0.25 ML O(hcp)/Ru(0001)-(2×2), surface Ru atom (bonded to H and 9 Ru, and to Se of the adsorbate; 1.1 Å below the adsorbate-free surface's top heavy atom) beside reacted H2Se (split into HSe (on Ru) and H (on Ru)), adsorbed at an areal density of 0.99/nm² / r²SCAN ΔSCF on r²SCAN+rVV10 geometries (remark: its lab check passed, but had no case like this; other products may be lower) / Ru 3d5/2 core-level binding energy relative to EF (calibrated against one experimental peak): 279.65 eV / Ru 3d5/2 binding energy shift relative to the substrate peak: -0.35 eV / Ru 3d5/2 initial-state shift vs. the substrate line: -0.32 eV / Ru 3d5/2 XPS shift due to final-state effects, measured from the substrate's own peak: -0.03 eV